cubic perovskite BaNbO3 / DFT (r2SCAN) / energy released on reaction with solid Cu 0.00 eV per Cu atom / weight gain in the first step of copper uptake 0.0 %
Ti8ON3 [C2/m] / DFT (r2SCAN) (remark: the crystal is unstable) / energy released on reaction with solid Cu 0.42 eV per Cu atom
BaTaO3 [Pm-3m] / DFT (r2SCAN) (remark: the crystal is unstable) / energy released on reaction with solid Cu 0.77 eV per Cu atom
NiB4 [R-3m] / DFT (r2SCAN) / energy released on reaction with solid Cu 0.00 eV per Cu atom / weight gain in the first step of copper uptake 0.0 %